Computed values

Crystal & Symmetry & System & Theory & Average nearest-neighbour interatomic distance [Å] & Distance between the top and bottom atomic planes of the slab [Å] & Minimum nearest-neighbour distance [Å] \\
\hline
InSb(010) & Pmmn, orthorhombic & 8.8 Å film & DFT (LDA) & 2.971 & 5.994 & 2.933 \\